First-principles data

Task: estimate the r2SCAN+D3(BJ)-ATM result for the Br6SnZr (11-20) surface [R-3, rhombohedral] (17.1-Å-thick slab).
Answer: EA 4.92 eV

Task: estimate the DFT-HSE06 result for the Nb2O6Sc (010) surface [P21/c, monoclinic] (9.5-Å-thick slab).
Answer: EA 3.83 eV

Task: estimate the DFT-PBEsol result for the (010) surface of PbCd2ZnSe4 [Cm] (6.4 Å film).
Answer: EA 3.77 eV

Q: What does DFT-PBEsol give for a two-dimensional structure of BiScTe3 (remark: doubtful)?
A: The EA is 4.48 eV.